First-principles data

r2SCAN with HSE06 band edges run on cubic ordered Ga0.25Al0.75P (P-43m), gallium-site lithium, alloy with ordered site occupancies, growth conditions best suited to forming the defect, μ_Li − μ_Li(elemental) = -1.19 eV, μ_Ga − μ_Ga(elemental) = -0.94 eV (remark: an unsure finite-size correction; not checked against measurements) finished: formation energy with Fermi level at valence band top (charge +4) = 2.43 eV
ωB97X-D3(BJ) run on gaseous Ni(CH2CHCH2)(CH3CH2O) finished: dipole moment = 2.72 D
DD-PBE0 on HSE06 geometries run on β-gallium oxide (C2/m), titanium–beryllium defect pair (Ti_Ga–Be_Ga), spin-1/2 complex with charge +1 and roughly Cs symmetry, on one Ga site with 4 bonds to O averaging 1.84 Å and another with 6 averaging 2.00 Å finished: net spin on all the Be atoms = -0.01 electrons, net spin on all the Ga atoms = -0.01 electrons, net spin on all the O atoms = 1.02 electrons, net spin on all the Ti atoms = 0.00 electrons
rev-vdW-DF2 run on S at a subsurface interstitial site of the Si-terminated C49-TiSi2(021) surface, axes a < c < b, 1.2 S atoms/nm², most stable site up to 2.37 Å deep (remark: this method missed its lab check on pure metals; the real surface would probably be partly covered by its own adatoms; a host atom moved far off its site; metastable, as a structure with a displaced host atom lies over 1 eV lower) finished: absorption energy (S taken from gaseous H2S minus H2, negative if exothermic) = 2.50 eV, energy relative to S on the surface = 4.50 eV
ωB97X-D3(BJ) run on gas-phase abstraction Cu(P(CH3)3)(acac) + O → Cu(CH3C(O)CHC(CH2)O)(P(CH3)3) + OH, acac: acetylacetonate finished: reaction entropy at 298 K and 1 bar = 24.8 J/(mol K), zero-point contribution to the reaction enthalpy = -13.1 kJ/mol
transition-state theory on RPBE//r2SCAN+rVV10 run on α-cristobalite SiO2(101) with 4.9 single silanols per nm², etch step (*O)3Si(OH) + HF(g) + H2O(g) → (*O)2SiF(OH) + *OH + H2O(g) (HF breaking the Si-O back bond, with H2O as the proton's relay), 1.63 nm² cell (remark: r2SCAN+rVV10 missed its lab check on barriers) finished: log10 of the rate constant of crossing the barrier in s⁻¹ (from the adsorbed state, 25 °C) = -10.7, log10 of the rate constant of crossing the barrier in s⁻¹ (from the adsorbed state, 250 °C) = -0.8, log10 of the rate constant of crossing the barrier in s⁻¹ (from the adsorbed state, 600 °C) = 4.4
DFT-PBEsol run on Si(001)-2×1 with adsorbed Cl on all spectator sites, band of the Si-Si stretch of SiH bonded to two Cl and Si (mixed with the motion of the slab's own bonds; symmetric Si-Cl stretch of Cl bonded to Si; one mode per cell) at the reacting site after the step SiHCl3(g) → SiHCl2* + Cl* (at the two atoms of one dimer (bare Si and bare Si)), 2.4 nm² supercell (remark: the product may have lower forms; less sure, as it couples to atoms that were held) finished: harmonic wavenumber = 418 cm-1
r2SCAN+rVV10 run on hydrogen-terminated Si(001)-2×1 surface, reaction GaCH3(g) + H* → GaH(CH3)* (insertion in a surface bond) at a surface Ge atom next to Ge, 2.36 nm² surface cell (remark: not checked against measurements) finished: adsorption energy before reaction (negative if bound) = -0.68 eV, reaction energy (from the separated reactants to the product) = -1.55 eV
HSE06 on r2SCAN geometries run on non-crystalline Ga-Zn oxide of metal composition Ga:Zn = 1:1, O atom (bonded to 1 Ga and 2 Zn; 3.97 Å from the defect) at an O vacancy holding two H (charge 0; as two H on metals; the missing O was bonded to 1 Ga and 2 Zn; nearest metals Ga at 1.8 Å, Zn at 2.0 Å, Zn at 2.1 Å, Zn at 2.8 Å and Zn at 3.7 Å) (remark: such values missed their lab check; a learned potential made the glass) finished: quadrupole coupling C_Q of ¹⁷O = 5.07 MHz
r2SCAN-D4//ωB97X-D3(BJ) run on gas-phase abstraction pathway from NbF5 + GeH3 to NbF4 + GeH3F (remark: the same calculation in ωB97M-V missed its lab check on activation energies; the saddle lies below the separated products) finished: activation enthalpy at 298 K (from separated reactants, doublet path) = 6.6 kJ/mol
LAK ΔSCF on r2SCAN geometries run on sandwich of m-phase HfO2(010) between molybdenum (110) slabs (oxygen content raised by 5.6 atoms per nm²), O atom (bonded to 1 Al at 2.06 Å and 3 Hf at 2.08 to 2.23 Å; bonded to the added Al; 4.4 Å into the monoclinic HfO2(010) from the electrode's outer plane) at Al on Hf's site (3.3 Å into the monoclinic HfO2(010) from the electrode's outer plane) in a stack (remark: atoms' shifts narrowly missed their lab check; one small model of the interface; atoms move off their sites) finished: core-level O 1s binding-energy shift (relative to the same atom without the defect) = -0.19 eV
HSE06 ΔSCF on r2SCAN+rVV10 geometries run on (0001)-oriented β-Si3N4 with surface concentrations of 6.0 × 10¹⁴ NH2/cm² and 6.0 × 10¹⁴ NH/cm², N atom (in C4H12N2Sb; bonded to 2 C and Sb; one of 2 alike) of the adsorbed product of the step N-H* + Sb(NMe2)3 → N-Sb(NMe2)2* + HNMe2, areal coverage of 0.67 per square nanometer (remark: not checked against measurements; the product may have lower forms; less sure, as electrons probably drifted into a level that the hole pulls down) finished: core-level N 1s binding-energy shift (relative to N bonded to 2 C and Sb in gaseous Sb(NMe2)3) = -1.11 eV
HSE06 on r2SCAN geometries run on amorphous In-Ga oxide (In:Ga = 1:1), H atom (neighbours Ga at 1.70 Å (which has 3 O), In at 2.01 Å (5 O); nearest O at 2.40 and 2.55 Å) at an O vacancy holding one H (charge -1; as H on metal; the missing O was bonded to 2 In and 2 Ga; nearest metals Ga at 1.9 Å, In at 2.1 Å, In at 2.2 Å, Ga at 2.3 Å and Ga at 3.6 Å) (remark: such values missed their lab check, which had only other elements; a learned potential made the glass; metals trap two of the electrons, and in HSE06 such forms are almost never as stable as charge +1) finished: quadrupole coupling C_Q of ²H = 0.062 MHz, field-gradient asymmetry η = 0.33
HSE06-D3(BJ)//r2SCAN+rVV10 run on otherwise H-terminated In0.25Ga0.75N(0001), reaction Mg(C5H5)2(g) + NH2* → NH(MgC5H5)* + C5H6(g) (exchange with a surface group; the two bonds swap partners) at a surface Ga atom, H adatoms at 0.75 per surface atom, one of them on an adjacent Ga, 1.11 nm² cell (remark: not checked against measurements; a barrierless path may exist; a higher saddle may lie on the way; one random arrangement of the alloy; the saddle covers only a later part of the step; the saddle covers only part of the step) finished: reverse barrier (from an intermediate) = 1.29 eV
DFT-HSE06 run on rhombohedral Bi3SbTe6 (R-3m), boron interstitial, atomically ordered alloy, each species in equilibrium with its pure elemental phase (remark: a lower state may be missing; not checked against measurements) finished: formation energy with Fermi level in mid gap = 2.01 eV, most stable charge with Fermi level in mid gap = 3 e, formation energy with Fermi level at valence band top (charge +3) = 0.93 eV, formation energy with Fermi level at valence band top (charge +1) = 1.69 eV
PBEsol ΔSCF on r2SCAN geometries run on monoclinic ZrO2 (P21/c), Ge on Zr's site next to Sc on Zr's site, charge -1, atom: Sc with 7 O at 2.03 to 2.67 Å, part of the defect (remark: such values missed their lab check, which had only other elements) finished: core-level Sc 2p binding-energy shift (relative to Sc on Zr's site at charge -1) = 0.00 eV
DFT-r2SCAN run on rearranged form of bare monoclinic HfO2(001), then modified (added HCl: 5.7 per nm²), recoil ejection of HfCl2 from the surface, kick along the outward normal to the group HfCl2 as a whole with ligands that it shared with its neighbours, which has 5 Hf-O and 1 Cl-Hf bonds to the surface and whose Hf lies 2.20 Å below the highest atom, 1.06 nm² cell at 0 K (remark: not checked against measurements) finished: frozen-atom removal energy (to take neutral HfCl2 far away with every atom frozen) = 17.30 eV
DFT-r2SCAN run on cubic gallium arsenide (F-43m), Mg on Ga's site at the Ga core of the Frank partial of vacancy type, b = 1/3⟨111⟩, line direction ⟨110⟩, stacking fault on (111), lowest-energy core structure found, one defect per 16.0 Å of dislocation line finished: distance from Mg to its nearest atom (at the core, charge -1) = 2.59 Å, Löwdin charge of Mg (at the core, charge -1) = 1.41 e, distance of its best site from the core's centre (charge -1) = 5.4 Å, excess Voronoi volume of its best site in the clean core (charge -1) = 13.6 %
HSE06 on r2SCAN+rVV10 geometries run on Sr-Sn codoped zincblende AlN with 8.33% and 8.33% of the cations replaced, respectively, zero stress, one Al40Sr4Sn4N48 special quasirandom structure (SQS) (remark: not checked against measurements) finished: highest filled level relative to the wurtzite phase's (aligned at the anions) = 0.05 eV, lowest empty level relative to the wurtzite phase's (aligned at the anions) = -0.17 eV
transition-state theory on r2SCAN+rVV10 run on single Al adatom at an Bi-substituted A-type step of Al(111), with every second edge atom replaced by Bi (remark: this method missed its lab check on barriers; the adatom is metastable, as it's lower once it enters or rearranges the surface; the added element's arrangement is assumed; only a scale, as the barrier is under 3 kT) finished: rate per path of hopping on the terrace (25 °C) = 4.9e+11 s⁻¹, rate per path of hopping on the terrace (100 °C) = 7.3e+11 s⁻¹, rate per path of hopping on the terrace (250 °C) = 1.2e+12 s⁻¹, rate per path of hopping on the terrace (400 °C) = 1.5e+12 s⁻¹
DFT-r2SCAN run on 4H-silicon carbide, oxygen–carbon defect pair (O_i–C_i), spin state with total moment 1 μB for defect charge +1 and 0 μB for defect charge 0 (remark: such values missed their lab check) finished: emission width at 0 K (electron capture at charge +1) = 0.27 eV, emission width at 0 K (hole capture at charge 0) = 0.46 eV
ωB97M-V without VV10//ωB97X-D3(BJ) run on gaseous S(OH)(OtBu), name: (tert-butoxo)(hydroxo)sulfur (remark: not checked against measurements) finished: mean static electronic polarizability = 12.1 Å³
DD-PBE0 on HSE06 geometries run on wurtzite GaN (P63mc), Mn on Ga's site next to interstitial Li, charge +1, spin 2, about C1 symmetry, nucleus: Ga with 4 N at 1.94 to 1.96 Å, 3.14 Å from the atom with the most spin (remark: the isotropic part lacks core polarization) finished: isotropic ⁶⁹Ga hyperfine coupling a = 14.3 MHz, axial ⁶⁹Ga hyperfine coupling b (A∥ = a + 2b) = 1.04 MHz
r2SCAN ΔSCF on r2SCAN+rVV10 geometries run on amorphous Ta2O5 with 4.7 OH per nm², Ta atom (in C8H20N2OTa; bonded to 2 N and O, and to O of the surface) of the adsorbed product of the step O-Ta(NtBu)(NEt2)2* + H2O → O-Ta(NtBu)(NEt2)(OH)* + HNEt2 (earlier: Ta(NtBu)(NEt2)3 binds at O-H and loses NEt2 as HNEt2), coverage 0.79 per nm² (remark: not checked against measurements; one small patch, and a learned potential made the glass; the surface is metastable, as it has a lower form; the product may have lower forms; less sure for a transition metal in a compound) finished: core-level Ta 4f7/2 binding-energy shift (relative to Ta bonded to 4 N in gaseous Ta(NtBu)(NEt2)3) = 0.71 eV, initial-state part of the Ta 4f7/2 shift (relative to Ta bonded to 4 N in gaseous Ta(NtBu)(NEt2)3) = 1.22 eV, final-state (screening) part of the Ta 4f7/2 shift (relative to Ta bonded to 4 N in gaseous Ta(NtBu)(NEt2)3) = -0.51 eV